We ran B3LYP-D4/C-PCM on the third transition state in the aqueous cleavage of the Si-O bond of Si(OH)3-OH by HF2⁻ (6 further explicit waters, etchant at 1 mol/L, associative path; at this point: Si-O breaks) and found that its interatomic distance r(Si-O) for the bond to the departing group is 2.262 Å and its imaginary frequency (absolute value) is 145 cm-1.
We ran B3LYP-D4/C-PCM on the transition state in the aqueous cleavage of the Si-O bond of Si(CH=CH2)(CH3)2-OSiH3 (a cluster model of a silylated oxide or low-k film) by H3PO4 (3 further explicit waters, etchant at 1 mol/L, direct path with no adduct; at this point: Si-O forms, Si-O breaks and 3 H transfers) and found that its interatomic distance r(Si-O) for the bond to the departing group is 1.878 Å, its imaginary frequency (absolute value) is 505 cm-1, its Si···O distance for the bond being formed is 2.134 Å and its angle θ between the incipient bond and the bond to the leaving group (LG) is 178 degrees.